- (011) Ti5NbN4 surface (Pmmm): DFT-r2SCAN surface energy σ 2.22 J m⁻²
- BaNb2O4 (P212121): DFT-r2SCAN bulk elastic modulus 152 GPa
- SrPtGe2Si2O10 (P-421c): PBE0 formation energy from the elements -2.21 eV per atom
- Co3NiSi8 (Pm-3m): DFT-r2SCAN calculated density 5.07 g/cm^3, signed distance to the hull of all other phases (positive above) -10 meV atom⁻¹, cohesive energy (E_coh) 5.10 eV per atom, total DOS at the Fermi energy 0.26 per eV per atom
- Cu3SbTe4 (I-42m): r2SCAN+rVV10 formation energy from the elements -0.06 eV per atom
- Ni4SnGe (Pmn21): DFT-r2SCAN shear modulus of elasticity 33 GPa, elastic modulus (E) 94 GPa
- NaNb4C3As2 (R-3m): DFT-r2SCAN shear modulus of elasticity 64 GPa, elastic modulus (E) 168 GPa
- triclinic CuWO4 (P-1): DFT-HSE06 calculated Eg^dir 3.60 eV
- BiSb7Te12 (C2/m): r2SCAN+rVV10 formation energy from the elements -0.15 eV per atom
- CoNiSn3 (P3m1): DFT-r2SCAN magnetic moment per atom 0.00 μ_B/atom
- Rb4AsBr3 (P21): DFT-HSE06 calculated energy band gap 1.30 eV
- ZnRe2N4 (P63/mmc): DFT-HSE06 calculated energy band gap 0.85 eV